| crystal | space group | case | theory | remark | result |
|---|---|---|---|---|---|
| 2H-molybdenum disulfide | #194 | tungsten-on-molybdenum substitution complexed with a sulfur vacancy, 2H polytype, at the measured lattice, charge 0, atom: Mo with 5 S at 2.37 to 2.39 Å and 1 W at 3.06 Å, 2.4 Å from the defect | PBEsol ΔSCF on r2SCAN geometries | such values missed their lab check, which had only other elements | core-level Mo 3d binding-energy shift (relative to the perfect crystal) -0.14 eV |
| metal-insulator-metal stack (amorphous Al2O3, Mo(110) electrodes, O excess of 6.2 atoms/nm²) | - | Mo atom (bonded to 1 Si at 2.50 Å and 12 Mo at 2.68 to 3.14 Å; bonded to the added Si; 2.3 Å into the electrode from the electrode's outer plane) at Si on Mo's site (0.3 Å into the electrode from the electrode's outer plane) in a stack | PBEsol ΔSCF on r2SCAN geometries | atoms' shifts narrowly missed their lab check; one small model of the interface; the stack has a lower, rebuilt form | core-level Mo 3d binding-energy shift (relative to the same atom without the defect) -0.18 eV; initial-state part of the Mo 3d shift (relative to the same atom without the defect) -0.21 eV; final-state (screening) part of the Mo 3d shift (relative to the same atom without the defect) 0.03 eV |
| bixbyite In2O3 | Ia-3 | Mo on In's site next to Zn on In's site, charge +2, on the In site with 6 O at 2.13 to 2.23 Å, atom: Mo with 6 O at 1.81 to 2.18 Å, part of the defect | PBEsol ΔSCF on r2SCAN geometries | such values missed their lab check, which had only other elements; less sure, as charge may have moved towards the hole | core-level Mo 3d binding-energy shift (relative to Mo on In's site at charge +3) -0.46 eV |